Ba2Mn2TiSi2O9(PO4) (P-1); r2SCAN+U; elastic constant C45 -0.7 GPa; elastic constant C46 6.9 GPa; elastic constant C56 10.2 GPa
ZnCrSnS4 (Imma); r2SCAN; elastic constant C11 118 GPa; elastic constant C12 36.8 GPa; elastic constant C13 57.9 GPa; elastic constant C22 129 GPa; elastic constant C23 67.7 GPa; elastic constant C33 117 GPa